Calculated properties

LDA predicts that Al3BP3Sb (space group Pmm2) has an E_form of -0.24 eV/atom.
LDA gives InCuPtHf (space group F-43m) an E_form of -0.60 eV/atom.
LAK gives Zr4N (space group Pm-3m) an E_form of -0.74 eV/atom.
HSE06 gives Pt5Ga (space group P-62m) an E_form of -0.29 eV/atom.
PBEsol gives Zn2PdRu (space group P4/mmm) an E_form of -0.20 eV/atom.
revTPSS predicts that Pt3S2Se4 (space group P3m1) (remark: doubtful: it includes the strain energy of another functional's geometry) has an E_form of -0.31 eV/atom.
r²SCAN gives Au5YBa2S6 (space group C2/m) an E_form of -1.08 eV/atom.
LDA predicts that CaAsS3 (space group R-3) has an E_form of -0.93 eV/atom.
BEEF-vdW predicts that Pb9Te2Se (space group C2/m) has an E_form of -0.06 eV/atom.
r²SCAN gives PdCaCl5 (space group C2/c) an E_form of -1.49 eV/atom.
PBEsol gives AuRb4Br3 (space group Cmmm) an E_form of -1.40 eV/atom.
r²SCAN+D3(BJ)-ATM+SOC predicts that KTlSSe (space group I212121) (remark: doubtful: it includes the strain energy of another functional's geometry) has an E_form of -0.78 eV/atom.
r²SCAN gives Mg6SSe5 (space group C2/m) an E_form of -1.49 eV/atom.
PET-OMAD-S (machine-learned potential) gives Pb4MgS5 (space group Immm) an E_form of -0.70 eV/atom.
r²SCAN gives MgZn3Sn4As8 (space group P1) an E_form of -0.29 eV/atom.
MS-PBEl gives Al2STe2 (space group I41md) an E_form of -0.63 eV/atom.
r²SCAN+rVV10 gives InMoO4 (space group Cmmm) (remark: doubtful: it includes the strain energy of another functional's geometry) an E_form of -2.05 eV/atom.
HSE06 predicts that In4PN2Sb (space group Pm) has an E_form of 0.10 eV/atom.
LDA gives InAu2 (space group Fd-3m) an E_form of -0.05 eV/atom.
vdW-DF predicts that Ir6RuHf (space group P4/mmm) has an E_form of -0.38 eV/atom.
WC gives Mg2CdZnO4 (space group P-4m2) (remark: doubtful: it includes the strain energy of another functional's geometry) an E_form of -1.93 eV/atom.
vdW-DF gives SrPbFeTaO6 (space group F-43m) (remark: not the ground state; doubtful: it includes the strain energy of another functional's geometry) an E_form of -2.44 eV/atom.
r²SCAN+SOC gives In5PdCa (space group P4/mmm) an E_form of -0.47 eV/atom.
HSE06 predicts that Nb4C3N (space group Cmmm) (remark: doubtful: it includes the strain energy of another functional's geometry) has an E_form of -0.81 eV/atom.
r²SCAN predicts that Al4GaN2P3 (space group I-4m2) has an E_form of -0.77 eV/atom.
r²SCAN gives Cs2HgGeSe4 (space group I-42m) an E_form of -0.84 eV/atom.
MACE-MPA-0+D3(BJ) (machine-learned potential) gives ordered CaC2N2Se1.5S0.5 (space group P1) an E_form of -0.42 eV/atom.
HSE06 predicts that ordered MoAs0.5P0.5 (space group Imm2) has an E_form of -0.47 eV/atom.
PET-OMat-S (machine-learned potential) gives HfScSb (space group P4/nmm) an E_form of -0.65 eV/atom.
MACE-MPA-0 (machine-learned potential) gives ZrSrSb (space group I4/mmm) an E_form of -0.70 eV/atom.
optB86b-vdW predicts that Al3B2P3N2 (space group R3m) (remark: doubtful: it includes the strain energy of another functional's geometry) has an E_form of -0.28 eV/atom.
r²SCAN predicts that Al6N2P2SbAs (space group P1) has an E_form of -0.67 eV/atom.